formula & symmetry & functional & result \\
\hline
NaLaZr2O6 & Imm2 & r2SCAN & c-axis hole effective mass 2.5 m0; hole eff. mass (a direction) 2.6 m0; effective hole mass parallel to b 4.5 m0 \\
AgInAl4Se8 & C2 & r2SCAN+rVV10 & mh at 19° to the (100) plane normal 1.9 m0; effective hole mass parallel to b 3.8 m0; mh* (19° from c) 3.9 m0 \\
C14H10N6 & P-1 & r2SCAN+rVV10 & hole eff. mass (a direction) 1.5 m0 \\
RbCaBr2Cl & P4/mbm & r2SCAN+rVV10 & valence-band hole effective mass within the ab plane 2.8 m0; c-axis hole effective mass 2.3 m0 \\
C10H10Br2CdN2 & Pnnm & r2SCAN+rVV10 & c-axis hole effective mass 0.42 m0; hole eff. mass (a direction) 22 m0 \\
LaCoB5O10 & P21/c & r2SCAN+U & effective hole mass parallel to b 16 m0; mh* (10° from c) 31 m0 \\
Mn3F8 & Cc & r2SCAN+U+rVV10 & hole band mass in a direction inclined at 4° to [100] 5.8 m0; effective hole mass parallel to b 18 m0 \\
Cs2MnSnO4 & I-4 & r2SCAN+U & valence-band hole effective mass within the ab plane 8.1 m0; c-axis hole effective mass 3.9 m0 \\
YAcFe2O6 & Cm & r2SCAN+U & mh at 22° to the (100) plane normal 0.59 m0; mh* (22° from c) 0.93 m0; effective hole mass parallel to b 9.1 m0 \\
KBa2ReN4 & P21 & r2SCAN & mh* (3° from c) 3.2 m0; effective hole mass parallel to b 6.0 m0; mh at 3° to the (100) plane normal 9.3 m0 \\
CaY2PtO6 & P21/c & r2SCAN & mh at 12° to the (100) plane normal 1.4 m0; effective hole mass parallel to b 2.0 m0; mh* (12° from c) 2.1 m0 \\
CdVO3Cl & Pnma & r2SCAN & effective hole mass parallel to b 3.6 m0; c-axis hole effective mass 6.9 m0; hole eff. mass (a direction) 8.0 m0 \\
Tl2MnSnF6 & R-3 & r2SCAN+U & valence-band hole effective mass within the ab plane 1.8 m0; c-axis hole effective mass 2.1 m0 \\
Rb3AsO3S & P21/m & r2SCAN & effective hole mass parallel to b 6.9 m0; hole band mass in a direction inclined at 19° to [100] 20 m0; effective hole mass along a direction tilted 19° from the normal to the a–b plane 44 m0 \\
NASICON-type KZr2(AsO4)3 & - & r2SCAN & valence-band hole effective mass within the ab plane 1.9 m0; c-axis hole effective mass 6.7 m0 \\
RbNaHfCl6 & P-31c & r2SCAN+rVV10 & valence-band hole effective mass within the ab plane 26 m0; c-axis hole effective mass 25 m0 \\
RbKTiCl6 & P312 & r2SCAN+rVV10 & c-axis hole effective mass 7.8 m0 \\
FrAlTe2 & C2/c & r2SCAN+rVV10 & hole eff. mass (a direction) 0.86 m0; out-of-plane hole effective mass (⊥ ab) 0.90 m0; effective hole mass parallel to b 7.1 m0 \\
Li2FeTeO6 & P1 & r2SCAN+U & hole effective mass mh* at 21° from the b* axis 3.4 m0; m*h (15° off [1−1−1]) 13 m0; hole band mass in a direction inclined at 4° to [100] 32 m0 \\
KCe2CuS4 & Cmcm & r2SCAN & effective hole mass parallel to b 33 m0 \\
Ag4IBrCl2 & I-4 & r2SCAN+rVV10 & valence-band hole effective mass within the ab plane 1.5 m0; c-axis hole effective mass 1.3 m0 \\
K2Sc2USe6 & C2/m & r2SCAN+rVV10 & effective hole mass parallel to b 3.4 m0; hole eff. mass (a direction) 3.6 m0 \\
BaHo2O4 & Pnma & r2SCAN & c-axis hole effective mass 2.1 m0; effective hole mass parallel to b 2.5 m0; hole eff. mass (a direction) 5.9 m0 \\
Tb3In5S12 & P21/m & r2SCAN & effective hole mass parallel to b 1.2 m0; m*h (20° off [101]) 11 m0; m*h (16° off [10−1]) 13 m0 \\
C15H21BrO & P21 & r2SCAN+rVV10 & effective hole mass parallel to b 14 m0; m*h (21° off [101]) 17 m0 \\
AgW3O9F & Cc & r2SCAN & mh* (19° from c) 3.9 m0; effective hole mass parallel to b 5.1 m0; mh at 19° to the (100) plane normal 7.4 m0 \\
CaFe2O4-type BaLa2O4 & - & r2SCAN & effective hole mass parallel to b 2.2 m0; c-axis hole effective mass 6.2 m0; hole eff. mass (a direction) 9.3 m0 \\
KMoSbO6 & Ima2 & r2SCAN & hole eff. mass (a direction) 2.1 m0; effective hole mass parallel to b 2.4 m0; c-axis hole effective mass 3.8 m0 \\
Pt2GeO6 & C2/m & r2SCAN+rVV10 & m*h (23° off [101]) 0.98 m0; effective hole mass parallel to b 6.1 m0; m*h (19° off [10−1]) 13 m0 \\
6H-cadmium iodide & P-3m1 & r2SCAN+rVV10 & valence-band hole effective mass within the ab plane 1.2 m0; c-axis hole effective mass 2.7 m0 \\
C4H2Cl2N4O2 & C2/c & r2SCAN+rVV10 & effective hole mass parallel to b 2.1 m0; hole band mass in a direction inclined at 12° to [100] 3.7 m0; effective hole mass along a direction tilted 12° from the normal to the a–b plane 8.4 m0 \\
Sn4SeS3 & Pm & r2SCAN+rVV10 & effective hole mass parallel to b 0.28 m0; hole eff. mass (a direction) 0.64 m0; c-axis hole effective mass 29 m0 \\